Relaxed structures from a DFT study of SiFN(CH3)2 adsorbed on Co/Si-terminated CoSi2(110)

They can include metastable forms and reference structures, such as a clean host or a free molecule. Learned potentials proposed many of the starting structures, and made any amorphous part.

A slab (C2Co30FH6NSi61), relaxed in rev-vdW-DF2 with the first 54 atoms held:
101
Lattice="11.3475 0 0 -3.7825 10.6985 0 0 0 25" pbc="T T F"
Co 0 0 6
Si 6.935 0.446 6
Si 9.456 1.337 6
Co 5.043 1.783 6
Si 0.63 2.229 6
Si 3.152 3.12 6
Co -1.261 3.566 6
Si 5.674 4.012 6
Si 8.195 4.904 6
Co 3.783 5.349 6
Si -0.63 5.795 6
Si 1.891 6.687 6
Co -2.522 7.132 6
Si 4.413 7.578 6
Si 6.935 8.47 6
Co 2.522 8.915 6
Si -1.891 9.361 6
Si 0.63 10.253 6
Si 1.261 0.446 7.891
Co 8.195 0.892 7.891
Si 3.783 1.337 7.891
Si 6.304 2.229 7.891
Co 1.891 2.675 7.891
Si 8.826 3.12 7.891
Si 0 4.012 7.891
Co 6.935 4.458 7.891
Si 2.522 4.904 7.891
Si 5.043 5.795 7.891
Co 0.63 6.241 7.891
Si 7.565 6.687 7.891
Si -1.261 7.578 7.891
Co 5.674 8.024 7.891
Si 1.261 8.47 7.891
Si 3.782 9.361 7.891
Co -0.63 9.807 7.891
Si 6.304 10.253 7.891
Co 0 0 9.783
Si 6.935 0.446 9.783
Si 9.456 1.337 9.783
Co 5.043 1.783 9.783
Si 0.63 2.229 9.783
Si 3.152 3.12 9.783
Co -1.261 3.566 9.783
Si 5.674 4.012 9.783
Si 8.195 4.904 9.783
Co 3.783 5.349 9.783
Si -0.63 5.795 9.783
Si 1.891 6.687 9.783
Co -2.522 7.132 9.783
Si 4.413 7.578 9.783
Si 6.935 8.47 9.783
Co 2.522 8.915 9.783
Si -1.891 9.361 9.783
Si 0.63 10.253 9.783
Co 8.202 0.886 11.613
Co 6.951 4.456 11.615
Co 5.661 8.029 11.63
Si 1.247 0.435 11.699
Si 3.791 1.344 11.686
Si 6.302 2.234 11.678
Co 1.878 2.669 11.666
Si 8.838 3.116 11.702
Si -0.012 4.018 11.693
Si 2.528 4.896 11.675
Si 5.054 5.787 11.666
Co 0.636 6.256 11.696
Si 7.562 6.694 11.695
Si -1.282 7.578 11.699
Si 1.28 8.49 11.701
Si 3.778 9.359 11.711
Co -0.627 9.803 11.674
Si 6.311 10.252 11.71
Si 6.979 0.52 13.541
Co 5.055 1.794 13.55
Si 0.584 2.215 13.511
Si 3.193 3.142 13.505
Si 5.715 4.029 13.539
Co 3.801 5.349 13.525
Si -0.7 5.778 13.502
Si 1.991 6.746 13.478
Si -1.922 9.357 13.525
Si 0.668 10.266 13.528
Si 9.393 1.322 13.571
Co 10.075 3.563 13.572
Si 8.136 4.886 13.557
Co 8.802 7.137 13.574
Si 4.525 7.545 13.605
Si 6.874 8.445 13.57
Co 7.552 10.69 13.579
Co 2.555 8.984 13.65
Si 3.501 8.826 15.603
H 1.3 7.138 16.179
F 4.623 9.828 16.209
H 2.331 5.873 16.912
N 3.137 7.84 16.947
C 2.004 6.926 16.995
H 1.466 7.048 17.951
H 4.855 8.413 18.038
C 4.013 7.717 18.11
H 4.408 6.688 18.181
H 3.453 7.932 19.036

A slab (C2Co30FH6NSi61), relaxed in rev-vdW-DF2 with the first 54 atoms held:
101
Lattice="11.3475 0 0 -3.7825 10.6985 0 0 0 25" pbc="T T F"
Co 0 0 6
Si 6.935 0.446 6
Si 9.456 1.337 6
Co 5.043 1.783 6
Si 0.63 2.229 6
Si 3.152 3.12 6
Co -1.261 3.566 6
Si 5.674 4.012 6
Si 8.195 4.904 6
Co 3.783 5.349 6
Si -0.63 5.795 6
Si 1.891 6.687 6
Co -2.522 7.132 6
Si 4.413 7.578 6
Si 6.935 8.47 6
Co 2.522 8.915 6
Si -1.891 9.361 6
Si 0.63 10.253 6
Si 1.261 0.446 7.891
Co 8.195 0.892 7.891
Si 3.783 1.337 7.891
Si 6.304 2.229 7.891
Co 1.891 2.675 7.891
Si 8.826 3.12 7.891
Si 0 4.012 7.891
Co 6.935 4.458 7.891
Si 2.522 4.904 7.891
Si 5.043 5.795 7.891
Co 0.63 6.241 7.891
Si 7.565 6.687 7.891
Si -1.261 7.578 7.891
Co 5.674 8.024 7.891
Si 1.261 8.47 7.891
Si 3.782 9.361 7.891
Co -0.63 9.807 7.891
Si 6.304 10.253 7.891
Co 0 0 9.783
Si 6.935 0.446 9.783
Si 9.456 1.337 9.783
Co 5.043 1.783 9.783
Si 0.63 2.229 9.783
Si 3.152 3.12 9.783
Co -1.261 3.566 9.783
Si 5.674 4.012 9.783
Si 8.195 4.904 9.783
Co 3.783 5.349 9.783
Si -0.63 5.795 9.783
Si 1.891 6.687 9.783
Co -2.522 7.132 9.783
Si 4.413 7.578 9.783
Si 6.935 8.47 9.783
Co 2.522 8.915 9.783
Si -1.891 9.361 9.783
Si 0.63 10.253 9.783
Si 0.024 3.984 11.644
Co 5.663 8.022 11.613
Co -0.625 9.806 11.614
Si 6.321 10.211 11.629
Si 1.27 0.424 11.656
Co 8.255 0.943 11.726
Si 3.772 1.351 11.683
Si 6.308 2.251 11.704
Co 1.844 2.673 11.672
Si 8.857 3.098 11.71
Co 7.03 4.488 11.694
Si 2.49 4.916 11.69
Si 5.044 5.778 11.694
Co 0.515 6.208 11.717
Si 7.575 6.729 11.69
Si -1.308 7.604 11.69
Si 1.268 8.447 11.697
Si 3.778 9.378 11.684
Co -1.627 4.741 13.093
Si 6.901 0.416 13.542
Co 5.026 1.776 13.536
Si 5.618 4.027 13.549
Co 3.747 5.356 13.526
Si 4.468 7.601 13.546
Co 2.536 8.915 13.542
Si 0.578 10.229 13.54
Co 7.559 10.657 13.493
Si 3.116 3.105 13.591
Si 1.905 6.706 13.587
Co -2.529 7.162 13.62
Si 6.906 8.452 13.566
Si -1.866 9.374 13.559
Si 0.864 2.084 13.689
Si 9.335 0.901 13.758
Si 7.673 5.204 13.83
Si -0.402 6.422 13.881
Si -0.82 3.486 14.657
H 7.537 2.993 15.183
N 9.442 2.048 15.335
C 8.169 2.514 15.94
H -0.203 0.934 16.016
F -0.444 4.119 16.12
C 10.174 1.281 16.397
H 7.619 1.655 16.353
H 9.574 0.406 16.689
H 8.385 3.234 16.745
H 10.33 1.937 17.264

A slab (C2Co30FH6NSi61), relaxed in rev-vdW-DF2 with the first 54 atoms held:
101
Lattice="11.3475 0 0 -3.7825 10.6985 0 0 0 25" pbc="T T F"
Co 0 0 6
Si 6.935 0.446 6
Si 9.456 1.337 6
Co 5.043 1.783 6
Si 0.63 2.229 6
Si 3.152 3.12 6
Co -1.261 3.566 6
Si 5.674 4.012 6
Si 8.195 4.904 6
Co 3.783 5.349 6
Si -0.63 5.795 6
Si 1.891 6.687 6
Co -2.522 7.132 6
Si 4.413 7.578 6
Si 6.935 8.47 6
Co 2.522 8.915 6
Si -1.891 9.361 6
Si 0.63 10.253 6
Si 1.261 0.446 7.891
Co 8.195 0.892 7.891
Si 3.783 1.337 7.891
Si 6.304 2.229 7.891
Co 1.891 2.675 7.891
Si 8.826 3.12 7.891
Si 0 4.012 7.891
Co 6.935 4.458 7.891
Si 2.522 4.904 7.891
Si 5.043 5.795 7.891
Co 0.63 6.241 7.891
Si 7.565 6.687 7.891
Si -1.261 7.578 7.891
Co 5.674 8.024 7.891
Si 1.261 8.47 7.891
Si 3.782 9.361 7.891
Co -0.63 9.807 7.891
Si 6.304 10.253 7.891
Co 0 0 9.783
Si 6.935 0.446 9.783
Si 9.456 1.337 9.783
Co 5.043 1.783 9.783
Si 0.63 2.229 9.783
Si 3.152 3.12 9.783
Co -1.261 3.566 9.783
Si 5.674 4.012 9.783
Si 8.195 4.904 9.783
Co 3.783 5.349 9.783
Si -0.63 5.795 9.783
Si 1.891 6.687 9.783
Co -2.522 7.132 9.783
Si 4.413 7.578 9.783
Si 6.935 8.47 9.783
Co 2.522 8.915 9.783
Si -1.891 9.361 9.783
Si 0.63 10.253 9.783
Co 8.208 0.898 11.614
Co 6.934 4.464 11.611
Co 5.669 8.015 11.632
Si 1.242 0.448 11.698
Si 3.792 1.336 11.686
Si 6.306 2.221 11.678
Co 1.892 2.68 11.674
Si 8.83 3.127 11.703
Si -0.015 4.002 11.7
Si 2.551 4.897 11.701
Si 5.038 5.799 11.709
Co 0.646 6.235 11.7
Si 7.569 6.687 11.709
Si -1.27 7.571 11.694
Si 1.263 8.481 11.676
Si 3.785 9.375 11.668
Co -0.647 9.806 11.663
Si 6.312 10.246 11.696
Si 6.981 0.465 13.545
Co 5.059 1.778 13.549
Si 0.598 2.219 13.526
Si 3.191 3.129 13.528
Si 5.751 3.982 13.539
Si -0.7 5.769 13.494
Si 2.015 6.704 13.474
Co 2.536 8.93 13.528
Si -1.93 9.345 13.517
Si 0.67 10.254 13.507
Si 9.395 1.308 13.558
Co 10.072 3.555 13.578
Si 8.134 4.864 13.572
Co 3.853 5.318 13.649
Co 8.811 7.124 13.574
Si 4.482 7.68 13.606
Si 6.878 8.458 13.569
Co 7.551 10.695 13.572
Si 4.49 6.034 15.602
H 1.717 5.965 16.174
F 5.992 5.962 16.211
N 3.585 6.577 16.944
H 1.722 7.6 16.899
C 2.13 6.576 16.988
H 1.785 6.147 17.945
H 5.279 7.218 18.034
C 4.187 7.231 18.103
H 3.847 8.28 18.167
H 3.885 6.716 19.032

A slab (C2Co30FH6NSi61), relaxed in rev-vdW-DF2 with the first 54 atoms held:
101
Lattice="11.3475 0 0 -3.7825 10.6985 0 0 0 25" pbc="T T F"
Co 0 0 6
Si 6.935 0.446 6
Si 9.456 1.337 6
Co 5.043 1.783 6
Si 0.63 2.229 6
Si 3.152 3.12 6
Co -1.261 3.566 6
Si 5.674 4.012 6
Si 8.195 4.904 6
Co 3.783 5.349 6
Si -0.63 5.795 6
Si 1.891 6.687 6
Co -2.522 7.132 6
Si 4.413 7.578 6
Si 6.935 8.47 6
Co 2.522 8.915 6
Si -1.891 9.361 6
Si 0.63 10.253 6
Si 1.261 0.446 7.891
Co 8.195 0.892 7.891
Si 3.783 1.337 7.891
Si 6.304 2.229 7.891
Co 1.891 2.675 7.891
Si 8.826 3.12 7.891
Si 0 4.012 7.891
Co 6.935 4.458 7.891
Si 2.522 4.904 7.891
Si 5.043 5.795 7.891
Co 0.63 6.241 7.891
Si 7.565 6.687 7.891
Si -1.261 7.578 7.891
Co 5.674 8.024 7.891
Si 1.261 8.47 7.891
Si 3.782 9.361 7.891
Co -0.63 9.807 7.891
Si 6.304 10.253 7.891
Co 0 0 9.783
Si 6.935 0.446 9.783
Si 9.456 1.337 9.783
Co 5.043 1.783 9.783
Si 0.63 2.229 9.783
Si 3.152 3.12 9.783
Co -1.261 3.566 9.783
Si 5.674 4.012 9.783
Si 8.195 4.904 9.783
Co 3.783 5.349 9.783
Si -0.63 5.795 9.783
Si 1.891 6.687 9.783
Co -2.522 7.132 9.783
Si 4.413 7.578 9.783
Si 6.935 8.47 9.783
Co 2.522 8.915 9.783
Si -1.891 9.361 9.783
Si 0.63 10.253 9.783
Co 8.231 0.905 11.614
Co 6.878 4.479 11.613
Si 2.509 4.903 11.647
Co 0.656 6.265 11.637
Co 5.684 7.983 11.644
Si 1.245 0.416 11.697
Si 3.791 1.292 11.655
Si 6.316 2.228 11.672
Si 8.78 3.151 11.665
Si -0.021 4.051 11.702
Si 7.597 6.665 11.705
Si -1.263 7.549 11.688
Si 1.286 8.514 11.659
Si 3.813 9.365 11.684
Co -0.65 9.774 11.683
Si 6.304 10.229 11.685
Co 1.859 2.657 11.774
Si 4.975 5.783 11.75
Si 3.323 3.096 13.383
Co 5.096 1.758 13.521
Co 9.94 3.741 13.505
Si 1.913 6.823 13.453
Si 0.68 10.262 13.488
Co 7.534 10.667 13.545
Si 7.046 0.483 13.551
Si 9.434 1.413 13.569
Si 0.482 2.244 13.602
Si 5.667 4.042 13.602
Si 7.926 4.868 13.634
Co -2.422 6.958 13.588
Si 4.469 7.553 13.588
Si 6.972 8.371 13.561
Co 2.578 8.96 13.556
Si -1.959 9.274 13.553
Co 3.587 5.278 13.683
Si -0.353 5.828 13.694
Si 1.692 4.8 14.966
N 0.969 3.024 15.374
H 2.855 2.022 15.601
H -0.994 3.826 15.726
C 1.921 2.179 16.16
C -0.256 3.17 16.22
H 1.46 1.197 16.343
H -0.715 2.182 16.373
F 1.806 5.267 16.523
H 2.148 2.672 17.116
H 0.017 3.615 17.187

A slab (C2Co30FH6NSi61), relaxed in rev-vdW-DF2 with the first 54 atoms held:
101
Lattice="11.3475 0 0 -3.7825 10.6985 0 0 0 25" pbc="T T F"
Co 0 0 6
Si 6.935 0.446 6
Si 9.456 1.337 6
Co 5.043 1.783 6
Si 0.63 2.229 6
Si 3.152 3.12 6
Co -1.261 3.566 6
Si 5.674 4.012 6
Si 8.195 4.904 6
Co 3.783 5.349 6
Si -0.63 5.795 6
Si 1.891 6.687 6
Co -2.522 7.132 6
Si 4.413 7.578 6
Si 6.935 8.47 6
Co 2.522 8.915 6
Si -1.891 9.361 6
Si 0.63 10.253 6
Si 1.261 0.446 7.891
Co 8.195 0.892 7.891
Si 3.783 1.337 7.891
Si 6.304 2.229 7.891
Co 1.891 2.675 7.891
Si 8.826 3.12 7.891
Si 0 4.012 7.891
Co 6.935 4.458 7.891
Si 2.522 4.904 7.891
Si 5.043 5.795 7.891
Co 0.63 6.241 7.891
Si 7.565 6.687 7.891
Si -1.261 7.578 7.891
Co 5.674 8.024 7.891
Si 1.261 8.47 7.891
Si 3.782 9.361 7.891
Co -0.63 9.807 7.891
Si 6.304 10.253 7.891
Co 0 0 9.783
Si 6.935 0.446 9.783
Si 9.456 1.337 9.783
Co 5.043 1.783 9.783
Si 0.63 2.229 9.783
Si 3.152 3.12 9.783
Co -1.261 3.566 9.783
Si 5.674 4.012 9.783
Si 8.195 4.904 9.783
Co 3.783 5.349 9.783
Si -0.63 5.795 9.783
Si 1.891 6.687 9.783
Co -2.522 7.132 9.783
Si 4.413 7.578 9.783
Si 6.935 8.47 9.783
Co 2.522 8.915 9.783
Si -1.891 9.361 9.783
Si 0.63 10.253 9.783
Co 8.205 0.914 11.632
Co 1.872 2.683 11.642
Co 6.927 4.459 11.623
Co 0.631 6.248 11.613
Co 5.687 8.023 11.638
Si 1.252 0.446 11.688
Si 3.777 1.339 11.693
Si 6.284 2.225 11.698
Si 8.872 3.14 11.743
Si -0.043 4.007 11.737
Si 2.528 4.914 11.698
Si 5.026 5.793 11.697
Si 7.589 6.684 11.718
Si -1.269 7.57 11.697
Si 1.287 8.472 11.705
Si 3.789 9.372 11.697
Co -0.634 9.796 11.654
Si 6.313 10.26 11.688
Co -0.002 0.005 13.547
Si 9.436 1.337 13.547
Si 0.622 2.245 13.545
Si 3.127 3.11 13.549
Si 8.003 4.803 13.534
Si -0.491 5.861 13.515
Si 4.457 7.588 13.547
Si -1.908 9.339 13.541
Si 0.632 10.24 13.532
Si 6.975 0.466 13.554
Co 5.03 1.772 13.565
Si 5.658 4.007 13.562
Co 3.774 5.354 13.566
Si 1.874 6.684 13.574
Co -2.483 7.084 13.648
Si 6.947 8.451 13.554
Co 2.544 8.922 13.57
Co -1.267 3.64 13.739
Si 9.065 5.767 15.435
N -1.443 4.168 15.774
H 8.048 3.145 16.036
H 0.526 4.963 15.997
C 9.024 3.234 16.532
C -0.157 4.276 16.513
H 9.499 2.242 16.556
H 0.317 3.284 16.554
F 8.5 6.17 16.9
H -0.334 4.633 17.543
H 8.881 3.592 17.565
